First-principles data

BaSi2O5 in Pnma; r²SCAN; barium phonon band centre: 94 cm-1; silicon phonon band centre: 598 cm-1; oxygen phonon band centre: 500 cm-1